Calculations on gaseous AlCl3(SMe2) (name: trichloro(dimethyl sulfide)aluminium) with ωB97M-V//ωB97X-D3(BJ) yield a S 3p share of the orbital emptied by vertical ionization of 56 %, a Cl 3p share of the orbital emptied by vertical ionization of 32 %, a H 1s share of the orbital emptied by vertical ionization of 7 % and a root-mean-square radius of the orbital emptied by vertical ionization of 2.2 Å. With ωB97M-V//ωB97X-D3(BJ), we obtain for gaseous GaCl2(SMe) (name: dichloro(methanethiolato)gallium) a S 3p share of the orbital emptied by vertical ionization of 85 %, a H 1s share of the orbital emptied by vertical ionization of 5 % and a root-mean-square radius of the orbital emptied by vertical ionization of 1.5 Å. Calculations on gaseous SOF (name: fluorooxosulfur) with ωB97M-V//ωB97X-D3(BJ) yield a S 3p share of the orbital emptied by vertical ionization of 58 %, a O 2p share of the orbital emptied by vertical ionization of 33 %, a F 2p share of the orbital emptied by vertical ionization of 7 % and a root-mean-square radius of the orbital emptied by vertical ionization of 1.4 Å. Calculations on gaseous Sb(SH)3 (name: tris(sulfanyl)antimony) with ωB97M-V//ωB97X-D3(BJ) yield a S 3p share of the orbital emptied by vertical ionization of 70 %, a Sb 5p share of the orbital emptied by vertical ionization of 18 %, a Sb 5s share of the orbital emptied by vertical ionization of 9 % and a root-mean-square radius of the orbital emptied by vertical ionization of 2.3 Å. Calculations on gaseous SiS (name: silicon monosulfide) with ωB97M-V//ωB97X-D3(BJ) yield a S 3p share of the orbital emptied by vertical ionization of 41 %, a Si 3p share of the orbital emptied by vertical ionization of 28 %, a Si 3s share of the orbital emptied by vertical ionization of 25 %, a share of the orbital emptied by vertical ionization that lies outside the free atoms' occupied shells of 5 % and a root-mean-square radius of the orbital emptied by vertical ionization of 1.8 Å. Calculations on gaseous AsS2 (name: arsenic disulfide) with ωB97M-V//ωB97X-D3(BJ) (remark: spin-contaminated) yield a S 3p share of the orbital emptied by vertical ionization of 80 %, a As 4p share of the orbital emptied by vertical ionization of 10 %, a As 4s share of the orbital emptied by vertical ionization of 8 % and a root-mean-square radius of the orbital emptied by vertical ionization of 1.9 Å. With ωB97M-V//ωB97X-D3(BJ), we obtain for gaseous SbMe2(SMe) (name: (methanethiolato)dimethylantimony) a S 3p share of the orbital emptied by vertical ionization of 66 %, a Sb 5p share of the orbital emptied by vertical ionization of 14 %, a C 2p share of the orbital emptied by vertical ionization of 8 %, a H 1s share of the orbital emptied by vertical ionization of 5 %, a Sb 5s share of the orbital emptied by vertical ionization of 4 % and a root-mean-square radius of the orbital emptied by vertical ionization of 2.0 Å. Calculations on gaseous OsS2 (name: osmium disulfide) with ωB97M-V//ωB97X-D3(BJ) (remark: spin-contaminated) yield a S 3p share of the orbital emptied by vertical ionization of 46 %, a Os 5d share of the orbital emptied by vertical ionization of 39 %, a Os 6s share of the orbital emptied by vertical ionization of 12 % and a root-mean-square radius of the orbital emptied by vertical ionization of 1.9 Å. With ωB97M-V//ωB97X-D3(BJ), we obtain for gaseous GaF3(SMe2) (name: (dimethyl sulfide)trifluorogallium) a S 3p share of the orbital emptied by vertical ionization of 68 %, a F 2p share of the orbital emptied by vertical ionization of 14 %, a H 1s share of the orbital emptied by vertical ionization of 10 % and a root-mean-square radius of the orbital emptied by vertical ionization of 1.8 Å. With ωB97M-V//ωB97X-D3(BJ), we obtain for gaseous LaCl3(SMe2) (name: trichloro(dimethyl sulfide)lanthanum) a S 3p share of the orbital emptied by vertical ionization of 76 %, a H 1s share of the orbital emptied by vertical ionization of 11 % and a root-mean-square radius of the orbital emptied by vertical ionization of 1.7 Å. With ωB97M-V//ωB97X-D3(BJ), we obtain for gaseous SnCl3(SMe) (name: trichloro(methanethiolato)tin) a S 3p share of the orbital emptied by vertical ionization of 88 %, a H 1s share of the orbital emptied by vertical ionization of 5 % and a root-mean-square radius of the orbital emptied by vertical ionization of 1.5 Å. With ωB97M-V//ωB97X-D3(BJ), we obtain for gaseous MoOS2 (name: oxodisulfidomolybdenum) a S 3p share of the orbital emptied by vertical ionization of 96 % and a root-mean-square radius of the orbital emptied by vertical ionization of 2.1 Å. With ωB97M-V//ωB97X-D3(BJ), we obtain for gaseous YCl2(SH) (name: dichloro(sulfanyl)yttrium) a S 3p share of the orbital emptied by vertical ionization of 89 %, a Y 4d share of the orbital emptied by vertical ionization of 8 % and a root-mean-square radius of the orbital emptied by vertical ionization of 1.4 Å. Calculations on gaseous ZrCl3(StBu) (name: (tert-butanethiolato)trichlorozirconium) with ωB97M-V//ωB97X-D3(BJ) yield a S 3p share of the orbital emptied by vertical ionization of 78 %, a Zr 4d share of the orbital emptied by vertical ionization of 8 %, a Cl 3p share of the orbital emptied by vertical ionization of 6 % and a root-mean-square radius of the orbital emptied by vertical ionization of 1.7 Å. Calculations on gaseous SOCl (name: chlorooxosulfur) with ωB97M-V//ωB97X-D3(BJ) yield a S 3p share of the orbital emptied by vertical ionization of 54 %, a O 2p share of the orbital emptied by vertical ionization of 32 %, a Cl 3p share of the orbital emptied by vertical ionization of 12 % and a root-mean-square radius of the orbital emptied by vertical ionization of 1.5 Å. With ωB97M-V//ωB97X-D3(BJ), we obtain for gaseous PCl2(SMe) (name: dichloro(methanethiolato)phosphine) a S 3p share of the orbital emptied by vertical ionization of 82 %, a Cl 3p share of the orbital emptied by vertical ionization of 10 %, a H 1s share of the orbital emptied by vertical ionization of 5 % and a root-mean-square radius of the orbital emptied by vertical ionization of 1.6 Å. With ωB97M-V//ωB97X-D3(BJ), we obtain for gaseous SI2 (name: sulfur diiodide) a S 3p share of the orbital emptied by vertical ionization of 50 %, a I 5p share of the orbital emptied by vertical ionization of 49 % and a root-mean-square radius of the orbital emptied by vertical ionization of 2.1 Å. Calculations on gaseous MeSH (name: methanethiol) with ωB97M-V//ωB97X-D3(BJ) yield a S 3p share of the orbital emptied by vertical ionization of 92 %, a H 1s share of the orbital emptied by vertical ionization of 6 % and a root-mean-square radius of the orbital emptied by vertical ionization of 1.4 Å. Calculations on gaseous H2CS (name: thioformaldehyde) with ωB97M-V//ωB97X-D3(BJ) yield a S 3p share of the orbital emptied by vertical ionization of 91 %, a H 1s share of the orbital emptied by vertical ionization of 8 % and a root-mean-square radius of the orbital emptied by vertical ionization of 1.4 Å. With ωB97M-V//ωB97X-D3(BJ), we obtain for gaseous SCl (name: sulfur monochloride) a S 3p share of the orbital emptied by vertical ionization of 78 %, a Cl 3p share of the orbital emptied by vertical ionization of 21 % and a root-mean-square radius of the orbital emptied by vertical ionization of 1.5 Å. Calculations on gaseous InH2(SMe) (name: dihydrido(methanethiolato)indium) with ωB97M-V//ωB97X-D3(BJ) yield a S 3p share of the orbital emptied by vertical ionization of 85 %, a In 5p share of the orbital emptied by vertical ionization of 7 %, a H 1s share of the orbital emptied by vertical ionization of 5 % and a root-mean-square radius of the orbital emptied by vertical ionization of 1.5 Å. Calculations on gaseous HfH3(SH) (name: trihydrido(sulfanyl)hafnium) with ωB97M-V//ωB97X-D3(BJ) yield a S 3p share of the orbital emptied by vertical ionization of 81 %, a H 1s share of the orbital emptied by vertical ionization of 11 %, a Hf 5d share of the orbital emptied by vertical ionization of 6 % and a root-mean-square radius of the orbital emptied by vertical ionization of 1.6 Å.